Q: What does hybrid DFT (HSE06) give for orthorhombic barium tungsten oxide (BaW₂O₆) [No. 63]?
A: The computed electronic band gap is 0.0 eV.

Task: estimate the HSE06+D3 result for tetragonal BrF₄₇Mo₈ [No. 107].
Answer: computed minimum vertical gap between the valence and conduction bands 3.47 eV, computed energy gap including spin-orbit interaction 3.29 eV, ρ_calc 2.79 g/cm³ and formation energy with respect to competing phases 28 meV per atom

Q: What does DFT (r2SCAN) give for 2H-silicon carbide [No. 186]?
A: The minimum eigenvalue of the hole effective-mass tensor is 1.12 mₑ, the hole effective mass in the heaviest direction is 1.42 mₑ, the depth of the highest opposite-spin valence state below the valence band maximum is 0.00 eV and the vertical energy spacing from the valence band edge to the next band below is 0.00 eV.
In experiments on SiC (6H, P63mc), the hole mass is 1 m_e.

Q: What does the study of a defect in HSE06 (with r2SCAN's lattice and size correction) give for Te replacing Ti in triclinic Ca₄Ge₄O₂₀Ti₃Zr [No. 2]?
A: The EC − ED (HSE06) is 1.55 eV and the HSE06 ionization energy of the deepest defect level, measured from the nearer band edge is 1.55 eV.

Q: What does r2SCAN+rVV10 give for the (110) surface of BeGeAs2 [I-42d]?
A: The electron affinity (semilocal DFT) is 4.32 eV and the ionisation energy I at the semilocal level is 5.19 eV.

Task: estimate the hybrid DFT (HSE06) result for orthorhombic indium gallium aluminum oxide (InGa₂AlO₆) [No. 33].
Answer: computed minimum vertical gap between the valence and conduction bands 4.22 eV, computed energy gap including spin-orbit interaction 4.22 eV, ρ_calc 5.77 g/cm³ and formation energy with respect to competing phases 34 meV per atom

Q: What does r2SCAN+U give for Ca16AlMo15O48 [P-1]?
A: The ρ_calc is 5.02 g/cm³ and the formation energy with respect to competing phases is 10 meV per atom.

Q: What does r2SCAN+rVV10 give for the (131) face of monoclinic scandium sulfide (Sc₅S₆) [No. 12]?
A: The work function φ is 3.2 eV.

Task: estimate the RPBE result for the (0001) surface of Ca3Ag2Al7 [R-3m] (remark: on (0001), next to Al and Ca).
Answer: dissociative adsorption barrier of gas-phase N₂ (RPBE) 0.39 eV

Q: What does the study of doping limits (r2SCAN+rVV10, against HSE06's band edges) give for monoclinic vanadyl arsenate [No. 14]?
A: The E_CBM − E_pin for n-type doping is -0.548 eV and the p-type pinning level E_pin − E_VBM is 1.68 eV.

Q: What does r2SCANh give for BaMg8Cd3S12 [P1]?
A: The formation energy from the elements is -1.5 eV/atom.

Q: What does the study of a defect (r2SCAN+rVV10, against HSE06's band edges) give for Cl in an interstitial position in monoclinic Ge₂SeTe [No. 6]?
A: The formation energy of the defect with the Fermi level at mid-gap, under growth conditions that favour it is 1.63 eV and the interstitial formation energy at mid-gap (elemental reference) is 0.20 eV.

Task: estimate the DFT (r2SCAN) result for sulvanite Cu3VS4 [P-43m].
Answer: compression modulus 47 GPa

Task: estimate the r2SCAN+rVV10 result for TlTaSe3 [Pnma].
Answer: ρ_calc 8.05 g/cm³, formation energy with respect to competing phases -12 meV per atom and crystal binding energy relative to isolated atoms 4.52 eV/atom

Q: What does DFT (r2SCAN) give for hexagonal praseodymium silver germanide (PrAgGe) [No. 186]?
A: The ρ_calc is 7.66 g/cm³, the formation energy with respect to competing phases is -45 meV per atom and the DOS at the Fermi level is 0.12 per eV per atom.

Task: estimate the DFT (r2SCAN) result for triclinic scandium hafnium molybdenum oxide (Sc₇HfMo₁₂O₄₈) [No. 1].
Answer: net magnetic moment μ 0.0 μB per atom

Task: estimate the the study of doping limits (r2SCAN+rVV10, against HSE06's band edges) result for rhombohedral Al₄CdSSb₄ [No. 160].
Answer: E_CBM − E_pin for n-type doping 0.56 eV and p-type pinning level E_pin − E_VBM 0.04 eV

Q: What does the study of a defect (r2SCAN, against HSE06's band edges) give for Ni replacing Ge in K2NiF4-type calcium orthogermanate?
A: The formation energy of the defect with the Fermi level at mid-gap, under growth conditions that favour it is -0.51 eV.

Task: estimate the DFT (r2SCAN) result for trigonal cobalt aluminum silicide (Co₂Al₂Si) [No. 164].
Answer: formation energy from the elements -0.5 eV/atom

Task: estimate the DFT (r2SCAN) result for Ca2Mn2C2N [C2/m].
Answer: volume 14 A^3/atom

Q: What does DFT (r2SCAN) give for trigonal Ga₂O₇Rb₂Sb₂ [No. 164]?
A: The net magnetic moment μ is 0.0 μB per atom.

Task: estimate the r2SCAN+rVV10 result for a neutral Cd monovacancy in rhombohedral AlCdSbTe [No. 160] (Cd-rich conditions).
Answer: defect formation energy 2.2 eV

Task: estimate the hybrid DFT (HSE06) result for orthorhombic CaGa₃LaOS₆ [No. 35].
Answer: computed electronic band gap 3.6 eV

Task: estimate the DFT (r2SCAN) result for Cr2ZrO8 [P-3m1].
Answer: computed electronic band gap 2.4 eV

Task: estimate the DFT (r2SCAN) result for InSbO4 [Cmmm].
Answer: computed minimum vertical gap between the valence and conduction bands 1.42 eV

Task: estimate the the study of adsorption in HSE06+D4 (starting from r2SCAN's structures) result for the (110) surface of Nb5Te4 [I4/m].
Answer: E_ads(H) from HSE06+D4 0.16 eV

Task: estimate the r2SCAN+rVV10 result for orthorhombic calcium arsenide (Ca₃As₄) [No. 43].
Answer: formation energy from the elements -1.1 eV/atom

Task: estimate the DFT (r2SCAN) result for Cu in an interstitial position in orthorhombic scandium niobium phosphide (ScNbP) [No. 62] (remark: with a doubt in its output).
Answer: binding energy Eb of one inserted Cu atom -2.63 eV

Q: What does DFT (r2SCAN) give for the (011) surface of TiP2 [Pnma]?
A: The specific surface energy is 1.2 J/m2.

Task: estimate the DFT (r2SCAN) result for the (112) face of tetragonal palladium tin silicide (Pd₅SnSi) [No. 123].
Answer: work function φ 4.8 eV

Task: estimate the DFT (r2SCAN) result for CsCl-type iron monosilicide (species: Si).
Answer: energy released on reacting with solid Si 0.30 eV per Si atom and weight gain in the first step of silicon uptake 33.5 %

Q: What does DFT (r2SCAN) give for cubic RuPb intermetallic [No. 198]?
A: The formation energy from the elements is 0.5 eV/atom.